Calculated properties

## NiCu₂ [No. 71], neutral V_Cu, supercell size: 27 atoms, chemical potential limit: Cu-rich
SevenNet-0 (machine-learned potential) results
formation energy: 0.98 eV

## ordered Mg₀.₅Hg₀.₅S [No. 160], neutral V_S (next to 3 Hg and 1 Mg), relative to the pure elements, supercell of 28 atoms
MACE-MPA-0+D3(BJ) (machine-learned potential) results
formation energy: 1.77 eV

## L12 AuCu₃ [No. 221], neutral V_Au, supercell size: 32 atoms, chemical potential limit: Cu-rich
r2SCAN meta-GGA results
remark: doubtful: it includes the strain energy of another functional's geometry
formation energy: 1.27 eV

## 2H-tungsten disulfide [No. 194], neutral S_W, supercell size: 24 atoms, chemical potential limit: W-rich
r²SCAN+D3(BJ) results
formation energy: 7.61 eV

## Ga₂Al₂N₃As [No. 156], neutral V_Ga (next to 4 N), relative to the pure elements, supercell of 32 atoms
DFT (PBEsol) results
remark: doubtful: it includes the strain energy of another functional's geometry
formation energy: 1.12 eV

## YbC₆ [No. 194], neutral Nᵢ, supercell size: 56 atoms, chemical potential limit: C-rich
r2SCAN meta-GGA results
remark: doubtful
formation energy: 0.11 eV

## ordered Ta₀.₂₅Nb₀.₇₅O₂ [No. 65], neutral V_O (site 1 of 3), relative to the pure elements, supercell of 24 atoms
DFT (PBEsol) results
formation energy: 5.80 eV

## ordered Al₀.₇₅Ga₀.₂₅N [No. 221], neutral Ga_Al, relative to the pure elements, supercell of 32 atoms
DFT (PBE) results
remark: doubtful: it includes the strain energy of another functional's geometry
formation energy: 2.64 eV

## Mg₃Zn₃Se₅O [No. 146], neutral V_Se (site 2 of 3), relative to the pure elements, supercell of 24 atoms
PET-OMat-S+D3(BJ) (machine-learned potential) results
formation energy: 3.27 eV

## HfTi2Si3C6 [P31m], neutral Ti vacancy, 36-atom cell, from the pure elements
PET-OMat-S (machine-learned potential) results
formation energy: 7.15 eV

## ordered Sn₁.₅GeSi₀.₅N₄ [No. 6], neutral Sn_Ge (site 1 of 2), relative to the pure elements, supercell of 28 atoms
r²SCAN+rVV10 results
remark: doubtful: it includes the strain energy of another functional's geometry
formation energy: 0.54 eV

## NbW3 [P4/mmm], neutral Nb-on-W antisite (next to 8 W), 32-atom cell, Nb-rich
PET-MAD-S 1.6 (machine-learned potential) results
formation energy: 0.00 eV

## ordered In₀.₅Al₀.₅P₀.₅As₀.₅ [No. 156], neutral V_Al, relative to the pure elements, supercell of 36 atoms
r2SCAN meta-GGA results
remark: doubtful
formation energy: 4.39 eV

## ordered TaMoS₀.₅Se₃.₅ [No. 156], neutral V_Mo (site 2 of 2), relative to the pure elements, supercell of 36 atoms
PBE+D3(BJ) results
formation energy: 5.45 eV

## Mo2STe3 [P3m1], neutral Mo vacancy (next to 3 S and 3 Te), 24-atom cell, from the pure elements
rev-vdW-DF2 results
formation energy: 3.66 eV

## Si2CGe [P-4m2], neutral F interstitial, 32-atom cell, from the pure elements
SCAN results
remark: doubtful: it includes the strain energy of another functional's geometry
formation energy: -1.78 eV